Relaxed structures from a DFT study of interstitial H near the interface of Hf0.5Zr0.5O2/SiO2 on Si(001)

They can include metastable forms and reference structures, such as a clean host or a free molecule. Learned potentials proposed many of the starting structures, and made any amorphous part.

A periodic cell (H9Hf34O260Si244Zr32, net moment 1 μB), relaxed in HSE06:
579
Lattice="10.8885 10.8885 0 -10.8885 10.8885 0 1.0861 -0.355 38.0228" pbc="T T T"
O -2.56 8.105 0.226
O -8.029 13.609 0.165
O 2.864 13.609 0.171
O -2.559 18.999 0.234
Si -1.421 9.261 0.283
Si -6.857 14.738 0.301
Si 4.038 14.736 0.312
Si -1.417 20.152 0.284
Si 1.599 1.724 0.428
Si 2.008 7.044 0.388
Si -6.771 9.388 0.435
Si 4.111 9.377 0.434
Si 1.608 12.607 0.433
Si 2.019 17.939 0.389
Si -3.678 6.965 0.513
Si -3.671 17.854 0.521
Si -1.705 3.57 0.625
Si -3.379 12.681 0.593
Si 7.515 12.679 0.586
Si -1.703 14.454 0.631
Si 0.25 8.142 1.559
Si -8.052 10.94 1.626
Si 2.839 10.933 1.631
Si 0.254 19.031 1.557
Si 3.029 5.455 1.732
Si -2.403 10.9 1.727
Si 8.488 10.901 1.727
Si -5.213 13.669 1.671
Si 5.681 13.661 1.671
Si 3.032 16.345 1.735
Si -2.57 5.378 1.813
Si -5.246 8.189 1.755
Si 5.641 8.187 1.757
Si -2.565 16.267 1.819
Si 0.106 2.758 1.861
Si 0.11 13.642 1.864
Si -1.095 6.788 3.004
Si -9.351 9.531 3.001
Si 1.535 9.528 3.006
Si -6.613 12.264 2.983
Si 4.279 12.259 2.986
Si -1.09 17.679 3.005
Si 1.562 4.153 3.074
Si -6.539 6.798 3.134
Si 4.346 6.796 3.133
Si -3.85 9.566 3.055
Si 7.038 9.567 3.053
Si 1.565 15.041 3.076
Si -1.099 1.29 3.197
Si -3.957 4.101 3.166
Si -1.098 12.175 3.199
Si -3.959 14.993 3.167
Si -2.533 2.703 4.44
Si 0.217 5.482 4.444
Si -7.97 8.189 4.385
Si -2.478 8.158 4.373
Si 2.917 8.186 4.39
Si -5.256 10.912 4.385
Si 5.637 10.911 4.388
Si -7.958 13.623 4.378
Si -2.535 13.591 4.438
Si 2.935 13.622 4.38
Si 0.221 16.373 4.446
Si -2.476 19.05 4.371
Si -5.239 5.462 4.539
Si -10.624 10.832 4.493
Si 0.262 10.83 4.499
Si -5.241 16.352 4.54
Si -1.152 4.086 5.773
Si 4.253 4.076 5.798
Si -3.826 6.83 5.804
Si 1.572 6.839 5.778
Si -6.6 9.54 5.758
Si -1.148 9.49 5.793
Si 4.292 9.54 5.76
Si -3.904 12.247 5.776
Si 6.989 12.248 5.779
Si -9.279 12.256 5.784
Si 1.612 12.255 5.786
Si -1.152 14.976 5.77
Si 4.258 14.966 5.802
Si -3.826 17.721 5.8
Si 1.576 17.733 5.777
Si -1.144 20.384 5.79
Si 0.217 2.722 7.127
Si 2.913 5.466 7.13
Si -5.225 8.187 7.131
Si 5.668 8.188 7.132
Si -2.525 10.88 7.105
Si 8.374 10.884 7.107
Si -5.251 13.613 7.131
Si 0.218 13.614 7.124
Si 5.645 13.615 7.136
Si 2.917 16.362 7.128
Si -2.492 5.443 7.161
Si 0.21 8.15 7.16
Si -7.935 10.902 7.154
Si 2.959 10.903 7.155
Si -2.492 16.335 7.157
Si 0.213 19.048 7.158
Si -1.168 1.36 8.472
Si -3.884 4.079 8.494
Si 1.563 4.109 8.482
Si -6.589 6.809 8.485
Si -1.142 6.801 8.53
Si 4.3 6.804 8.478
Si -9.315 9.53 8.493
Si -3.862 9.543 8.492
Si 1.578 9.521 8.484
Si 7.04 9.544 8.489
Si -1.171 12.246 8.458
Si -6.575 12.263 8.513
Si 4.322 12.264 8.516
Si -3.89 14.968 8.481
Si 1.565 15.005 8.475
Si -1.138 17.696 8.523
Si 2.956 2.779 9.826
Si 5.652 5.443 9.847
Si -7.933 8.182 9.85
Si 2.958 8.173 9.844
Si 0.171 10.86 9.803
Si 11.062 10.869 9.825
Si -2.544 13.591 9.831
Si 2.96 13.678 9.818
Si -5.236 5.444 9.854
Si 0.211 5.434 9.877
Si -2.526 8.171 9.864
Si 8.377 8.176 9.867
Si -5.198 10.908 9.858
Si 5.71 10.909 9.853
Si 8.354 13.596 9.852
Si 0.215 16.333 9.867
Si 1.566 12.264 11.031
Si 1.563 1.383 11.068
Si -1.203 4.088 11.197
Si -3.903 6.816 11.213
Si 1.59 6.812 11.201
Si 6.999 6.81 11.198
Si -6.536 9.536 11.193
Si -1.183 9.533 11.235
Si 4.378 9.52 11.169
Si -1.206 14.974 11.159
Si 1.589 17.709 11.204
Si 4.319 4.101 11.253
Si 9.713 9.536 11.258
Si -3.865 12.246 11.265
Si 7.032 12.244 11.279
Si 4.319 14.995 11.26
Si 2.991 10.976 12.34
Si 0.18 2.66 12.431
Si -7.922 10.978 12.398
Si 0.166 13.536 12.375
Si 0.215 8.166 12.545
Si -2.542 16.345 12.55
Si -2.556 5.468 12.573
Si 2.97 5.508 12.588
Si -5.213 8.179 12.625
Si 5.7 8.169 12.615
Si -5.207 13.622 12.64
Si 5.678 13.616 12.645
Si 2.966 16.407 12.592
Si 0.229 19.061 12.569
Si -2.561 10.843 12.661
Si 8.336 10.848 12.688
Si 1.522 14.911 13.648
Si 1.533 4.054 13.708
Si -9.221 9.61 13.743
Si 1.689 9.604 13.654
Si -1.162 6.831 13.922
Si -6.609 12.22 13.914
Si -1.109 12.215 13.867
Si 4.279 12.186 13.896
Si 9.787 12.215 13.915
Si -1.149 17.691 13.905
Si -6.65 6.933 14.048
Si 4.276 6.897 14.022
Si -3.863 15.008 14.005
Si 6.998 15.014 14.02
Si -3.881 9.485 14.126
Si 7.015 9.47 14.139
Si 2.604 13.385 15.008
Si 0.058 16.044 15.024
Si 2.625 2.531 15.068
Si 0.036 5.193 15.058
Si 3.278 8.752 15.133
Si 0.558 11.062 15.052
Si 0.561 0.195 15.157
Si -2.169 2.973 15.168
Si -7.586 8.82 15.214
Si -5.769 10.429 15.204
Si 5.091 10.383 15.2
Si -2.156 13.842 15.163
Si -5.056 5.772 15.311
Si 5.876 5.754 15.315
Si 8.261 7.833 15.447
Si -2.664 7.855 15.456
O 1.567 1.403 15.585
O -1.059 4.094 15.645
O 1.551 12.258 15.564
O -1.029 14.947 15.634
O -3.837 6.766 15.729
O 7.075 6.765 15.762
H 0.879 16.663 16.086
H 0.798 5.818 16.16
O 3.038 14.255 16.312
O 3.043 3.323 16.422
O 0.239 10.156 16.384
O -2.716 13.078 16.496
O 8.181 13.09 16.502
O 2.445 8.581 16.565
H -5.486 10.849 16.606
H 5.348 10.807 16.605
O 0.329 21.166 16.568
O 5.174 5.361 16.73
O -8.315 8.78 16.712
O 5.11 16.335 16.736
O -1.927 18.97 16.922
O -2.045 8.101 16.967
Si 1.22 9.298 17.364
Si 1.32 20.308 17.543
Si 2.591 14.278 17.862
O -4.431 14.357 17.948
O 6.514 14.504 17.86
O -0.78 16.777 17.882
Si 2.567 3.415 17.964
O -0.933 5.928 18.033
Si -3.01 13.583 18.003
Si 7.871 13.635 17.991
O 1.083 14.876 18.037
O 1.064 4.061 18.066
O 0.316 8.205 18.121
Si -5.556 15.5 18.144
Si 5.317 15.551 18.125
Si -1.004 18.359 18.12
O 0.424 19.108 18.142
Si -1.143 7.523 18.194
O 2.612 12.767 18.39
O -1.647 3.474 18.491
O 1.86 10.262 18.473
O -1.668 14.388 18.459
O 2.57 1.949 18.61
O 3.828 4.212 18.633
O 3.836 15.044 18.586
Si -0.372 15.378 18.596
Si -0.399 4.521 18.654
O -8.996 10.321 18.758
O -3.301 12.361 18.992
O 7.432 12.442 18.954
O 5.975 5.533 19.312
O -4.996 5.565 19.337
Si 1.961 11.629 19.298
Si -8.901 11.711 19.594
O -1.697 18.51 19.59
O -1.829 7.854 19.653
O 0.489 12.169 19.771
O 0.498 1.323 20.022
O -4.218 10.126 20.041
O 6.64 10.171 20.011
O -0.166 4.74 20.229
O -0.179 15.616 20.174
Si -3.328 11.466 20.325
Si 7.456 11.55 20.287
O -1.748 11.135 20.618
O 9.033 11.256 20.558
O 2.851 11.383 20.599
Si -4.513 5.258 20.852
O -8.006 11.576 20.925
Si -4.543 16.105 20.859
O -3.056 4.63 21.111
Si -0.432 11.93 21.062
Si -0.583 1.103 21.179
O -3.061 15.562 21.194
Si -1.47 18.786 21.171
Si -1.68 8.092 21.254
Hf 6.143 8.777 21.291
Hf -4.918 8.867 21.369
O -4.522 6.749 21.508
O -5.635 15.061 21.476
O 5.315 15.109 21.545
O -0.407 19.888 21.494
O 6.228 6.675 21.556
O 6.934 12.291 21.619
O 3.388 5.95 21.718
O -0.532 9.057 21.702
O -3.83 12.183 21.67
Zr -1.128 15.379 21.832
O 3.254 16.67 21.77
Zr -1.162 4.553 21.86
O -6.774 8.289 21.887
O 8.011 8.336 21.86
O -0.802 13.294 21.922
O -0.932 2.482 22.041
O 4.235 8.517 22.032
O -1.551 6.678 22.084
O -3.032 8.648 22.068
O 2.819 3.296 22.242
O 1.661 7.865 22.175
O 2.941 14.026 22.234
O -1.295 17.463 22.152
O 1.547 18.595 22.239
Si 3.89 4.498 22.259
O 0.471 11.286 22.277
Si 3.921 15.296 22.299
Si 3.023 18.122 22.432
Si 3.127 7.366 22.452
O 10.893 11.207 22.467
Hf 2.775 11.897 22.476
O -5.513 10.358 22.62
Hf -7.778 12.03 22.834
O 6.323 9.853 22.874
O 4.577 11.523 23.083
O 0.395 4.888 23.204
Zr 0.701 9.271 23.227
O 0.412 15.604 23.198
Zr 0.674 20.167 23.154
O -8.337 10.049 23.299
Zr -3.267 17.556 23.323
Zr -3.287 6.774 23.369
O 2.536 10.079 23.506
Hf 6.553 11.792 23.494
Hf -4.332 11.834 23.57
O -6.027 12.901 23.643
O 1.537 1.896 23.751
O -4.418 15.955 23.844
O 3.829 4.72 23.906
O -4.465 5.213 23.87
O 1.619 12.793 23.922
O -2.059 4.943 23.951
Hf -0.436 12.566 24.008
O -2.477 12.947 24.035
O 3.867 15.521 23.954
O -2.025 15.79 23.959
Hf -0.502 1.596 24.093
O 3.407 7.322 24.097
O -5.005 7.77 24.059
Zr 4.557 9.468 24.07
O 3.362 18.173 24.097
Hf 1.853 3.905 24.228
O 5.967 7.653 24.187
Zr -6.489 9.321 24.185
O 8.323 12.835 24.251
Hf 1.879 14.788 24.289
O 0.589 7.887 24.748
O 5.84 13.283 24.696
O 0.568 18.785 24.716
Zr -0.451 6.061 24.821
O -2.125 7.514 24.843
O -0.261 10.745 24.769
Zr -0.468 16.951 24.756
O -2.141 18.339 24.803
O -4.661 10.243 24.933
O 10.623 10.668 24.853
Hf 5.082 6.018 25.032
Zr 7.406 14.624 24.973
O -7.201 11.267 25.125
H 2.685 11.945 25.079
Zr -3.386 14.581 25.077
Hf 5.032 17.008 25.067
O 6.037 10.548 25.23
O 0.108 3.167 25.33
O 0.084 14.012 25.38
O 1.425 5.572 25.506
O 3.541 11.689 25.461
O 1.393 16.453 25.468
O -4.311 12.632 25.577
Zr -6.343 13.138 25.839
O 2.703 3.057 25.942
Hf 2.218 7.426 26.043
O 3.7 8.964 25.957
O -5.316 14.952 25.96
O -7.225 8.824 26.081
O 2.651 14.103 26.089
O 5.603 15.242 26.095
Hf 2.101 18.282 26.085
Zr 4.503 13.49 26.266
O 6.774 6.193 26.363
O -4.18 6.465 26.403
O 3.82 6.181 26.589
O -2.218 9.799 26.59
O 3.719 17.033 26.594
O -1.114 6.026 26.677
O 8.538 9.699 26.659
O -1.052 16.9 26.652
Hf 8.323 7.57 26.836
Zr -4.027 10.686 26.795
O -3.006 3.697 26.914
Hf -2.548 7.661 26.858
Hf 10.399 10.428 26.869
Hf -0.288 10.508 26.86
O 1.452 0.82 26.951
O 1.33 9.175 26.99
Zr -7.903 10.516 26.994
O 1.486 11.722 27.047
O -2.908 14.614 26.989
O 1.213 20.045 26.969
O -0.953 1.497 27.1
Zr 6.525 10.454 27.146
Hf 0.916 2.74 27.212
Zr 3.117 10.471 27.151
O -0.948 12.386 27.163
Hf 0.894 13.639 27.3
O -6.17 11.757 27.408
O 4.838 11.906 27.52
O 6.623 8.513 27.739
O -4.343 8.886 27.66
Zr -4.385 5.022 27.929
Zr -4.388 15.78 27.943
O 1.93 6.934 28.113
O -0.9 7.934 28.137
O 1.843 17.788 28.14
O -0.933 18.805 28.141
O 7.308 12.033 28.238
O -0.529 3.947 28.254
O -3.617 12.029 28.261
O 4.92 14.444 28.305
O -0.522 14.823 28.321
O 2.228 3.787 28.391
Hf 8.843 13.422 28.415
O -5.98 14.463 28.429
Zr 3.322 5.491 28.53
Hf -2.039 13.404 28.491
O 2.236 14.691 28.483
O -2.852 6.208 28.611
Zr 3.291 16.437 28.584
O -2.854 17.007 28.625
Hf -0.925 5.882 28.837
Hf -0.931 16.771 28.848
O -5.705 6.412 28.92
O -0.27 10.356 28.94
O 5.2 6.299 28.98
O -8.133 9.711 28.96
O 10.569 10.36 28.966
Zr 0.817 8.534 29.094
O 2.742 9.747 29.103
Zr 0.785 19.443 29.081
Zr -5.292 12.752 29.288
Zr 5.689 12.791 29.303
O 0.895 1.901 29.461
Hf 5.808 8.181 29.527
Hf -5.125 8.374 29.471
O 0.917 12.783 29.502
O -3.619 14.348 29.507
O 7.263 14.395 29.473
O 5.503 10.403 29.628
O -5.503 10.48 29.753
O -7.176 12.391 29.969
O 3.808 12.398 30.004
O 0.202 6.925 30.213
O 0.171 17.853 30.238
Hf 2.355 2.978 30.285
O 9.22 12.802 30.327
Hf 2.382 13.836 30.343
O 2.908 5.103 30.436
O -1.649 12.767 30.372
O 7.403 8.111 30.545
O -3.532 8.226 30.479
O 3 15.976 30.488
Hf -7.315 10.369 30.611
Hf 3.742 10.381 30.646
Zr -0.009 11.382 30.688
Zr 10.858 11.415 30.668
O -1.337 4.682 30.836
O -1.348 15.563 30.864
O -6.486 8.484 30.981
O 4.477 8.486 31.038
O 0.791 9.366 31.012
O 0.893 20.284 30.991
O -5.057 13.402 31.347
O 5.845 13.468 31.354
Zr -2.98 14.154 31.505
Zr 7.927 14.17 31.489
O 1.961 0.87 31.7
O 1.06 3.706 31.735
O 1.995 11.75 31.691
O 1.069 14.621 31.74
Si -3.181 8.437 32.038
Si -0.303 4.512 32.053
Si 7.726 8.415 32.09
Si -0.305 15.41 32.074
O 3.499 3.393 32.153
O -3.789 4.983 32.185
O 3.483 14.252 32.222
O -3.809 15.853 32.198
O -1.732 7.856 32.3
Hf 0.254 7.864 32.255
Hf 0.287 18.775 32.251
O 2.409 7.231 32.357
O -3.4 9.99 32.398
O 7.463 9.98 32.385
O 9.867 11.043 32.382
O -0.997 11.057 32.418
O 2.407 18.118 32.357
O -1.695 18.785 32.37
Zr 2.517 5.2 32.549
Si -6.068 13.502 32.618
Si 4.84 13.508 32.635
Zr 2.52 16.093 32.572
O 0.346 5.818 32.724
O -3.089 12.63 32.748
O 7.791 12.625 32.711
O 0.347 16.724 32.733
O -7.669 9.858 32.788
O 3.246 9.854 32.789
O -4.384 7.638 32.877
O 6.53 7.625 32.945
Hf -6.815 7.976 33.049
Si -2.478 11.173 33.037
Si 8.392 11.166 33.014
O -6.635 12.028 33.01
O 4.304 12.001 32.971
O 4.755 5.978 33.076
Hf 4.067 7.961 33.086
Si -8.141 11.38 33.09
Si 2.779 11.377 33.082
O 4.751 16.867 33.059
O -1.104 3.6 33.166
Si -4.495 5.982 33.204
Si 6.4 5.965 33.234
O -1.083 14.49 33.193
O 0.297 8.721 34.041
O -5.469 14.223 33.952
O 5.445 14.217 33.969
O 0.33 19.621 34.049
O 1.923 0.791 34.41
O 1.961 11.68 34.403
O 2.444 5.24 34.507
O 2.457 16.13 34.525
O -3.696 5.87 34.619
O 8.233 10.974 34.632
O -3.67 16.718 34.635
O -2.648 10.972 34.653
Si -0.895 3.445 34.826
Si -0.877 14.328 34.846
O 3.411 7.648 34.937
O 3.436 18.542 34.912
O 0.627 2.893 35.181
O 0.645 13.767 35.195
O 8.804 13.397 35.345
O 3.483 2.547 35.439
O -1.257 4.913 35.381
O -1.623 7.47 35.359
O -2.071 13.395 35.366
O 3.501 13.431 35.443
O -1.227 15.795 35.413
O -1.599 18.348 35.364
Si 1.958 1.957 35.544
Si 2.444 6.479 35.546
Si -0.132 8.146 35.473
Si 1.978 12.837 35.548
Si -5.782 13.701 35.478
Si 5.121 13.698 35.493
Si 2.471 17.383 35.546
Si -0.112 19.039 35.474
Si -2.397 6.068 35.582
O -4.682 12.49 35.625
O 6.208 12.477 35.638
Si -2.373 16.946 35.595
Si 7.816 12.145 35.661
Si -3.075 12.152 35.668
O 0.937 6.992 35.839
O 0.967 17.898 35.851
O -0.077 9.227 36.713
O -5.459 14.704 36.724
O 5.445 14.701 36.736
O -0.075 20.12 36.715
O 1.876 1.262 37.005
O 2.871 5.904 37.004
O 1.895 12.133 37.004
O 2.902 16.804 37.001
O -3.013 5.997 37.081
O -3.001 16.887 37.089
H -5.039 9.601 37.245
H 5.839 9.593 37.244
O -2.74 11.692 37.169
O 8.171 11.686 37.157
H -0.146 3.64 37.316
H -0.139 14.522 37.324
O -6.772 7.904 37.993
O 4.111 7.892 37.988
